Computed values

Na2CaFeCl6 [P1] by r2SCAN+U → volume per atom 24.2 Å³ per atom
VNb₅ [Cmmm, #65] by DFT (r2SCAN) → formation energy 0.02 eV per atom